| Compound | System | Method | Remark | Result |
|---|---|---|---|---|
| V + Sr system (two neutral atoms in free space) | state: lowest found, energy reference: free atoms | scalar-relativistic r2SCAN | not checked against measurements | interatomic potential energy U(r) at r = 0.25 Å 9174.2 eV; interatomic potential energy U(r) at r = 0.3 Å 6054.1 eV; interatomic potential energy U(r) at r = 0.35 Å 4143.0 eV; interatomic potential energy U(r) at r = 0.4 Å 2838.1 eV; interatomic potential energy U(r) at r = 0.45 Å 2016.2 eV; interatomic potential energy U(r) at r = 0.5 Å 1482.5 eV |
| He + V system (two neutral atoms in free space) | state: lowest found, energy reference: free atoms | scalar-relativistic Hartree-Fock | not checked against measurements | interatomic potential energy U(r) at r = 0.25 Å 733.4 eV; interatomic potential energy U(r) at r = 0.3 Å 492.6 eV; interatomic potential energy U(r) at r = 0.35 Å 339.8 eV; interatomic potential energy U(r) at r = 0.4 Å 240.3 eV; interatomic potential energy U(r) at r = 0.45 Å 174.5 eV; interatomic potential energy U(r) at r = 0.5 Å 130.0 eV |
| V + Pt system (two neutral atoms in free space) | state: lowest found, energy reference: free atoms | scalar-relativistic r2SCAN | not checked against measurements; r2SCAN's free V atom has a configuration that isn't the lowest in CCSD(T); lacks spin-orbit coupling, which matters here | interatomic potential energy U(r) at r = 1 Å 142.4 eV; interatomic potential energy U(r) at r = 1.1 Å 85.85 eV; interatomic potential energy U(r) at r = 1.2 Å 51.24 eV; interatomic potential energy U(r) at r = 1.3 Å 29.46 eV; interatomic potential energy U(r) at r = 1.4 Å 15.97 eV; interatomic potential energy U(r) at r = 1.5 Å 7.679 eV |
| an isolated pair of neutral H and Ba atoms | lowest electronic state found, relative to the separate atoms | scalar-relativistic Hartree-Fock | not checked against measurements | interatomic potential energy U(r) at r = 0.6 Å 95.64 eV; interatomic potential energy U(r) at r = 0.7 Å 60.84 eV; interatomic potential energy U(r) at r = 0.8 Å 39.17 eV; interatomic potential energy U(r) at r = 0.9 Å 25.59 eV; interatomic potential energy U(r) at r = 1 Å 16.95 eV; interatomic potential energy U(r) at r = 1.1 Å 11.32 eV |
| Cd + Hg system (two neutral atoms in free space) | state: lowest found, energy reference: free atoms | scalar-relativistic LDA | not checked against measurements | interatomic potential energy U(r) at r = 0.9 Å 499.0 eV; interatomic potential energy U(r) at r = 1 Å 319.3 eV; interatomic potential energy U(r) at r = 1.1 Å 207.3 eV; interatomic potential energy U(r) at r = 1.2 Å 136.5 eV; interatomic potential energy U(r) at r = 1.3 Å 90.68 eV; interatomic potential energy U(r) at r = 1.4 Å 59.99 eV |
| S + Fe system (two neutral atoms in free space) | state: lowest found, energy reference: free atoms | scalar-relativistic PBE0 | not checked against measurements | interatomic potential energy U(r) at r = 0.5 Å 820.9 eV; interatomic potential energy U(r) at r = 0.6 Å 476.0 eV; interatomic potential energy U(r) at r = 0.7 Å 278.2 eV; interatomic potential energy U(r) at r = 0.8 Å 158.0 eV; interatomic potential energy U(r) at r = 0.9 Å 92.19 eV; interatomic potential energy U(r) at r = 1 Å 56.45 eV |
| an isolated pair of neutral Ti and Ir atoms | lowest electronic state found, relative to the separate atoms | scalar-relativistic ωB97M-V | not checked against measurements; lacks spin-orbit coupling, which matters here | interatomic potential energy U(r) at r = 1.6 Å 0.566 eV; interatomic potential energy U(r) at r = 1.8 Å -2.884 eV |
| C + Ir system (two neutral atoms in free space) | state: lowest found, energy reference: free atoms | scalar-relativistic ωB97M-V | not checked against measurements; lacks spin-orbit coupling, which matters here | interatomic potential energy U(r) at r = 1.4 Å -4.281 eV |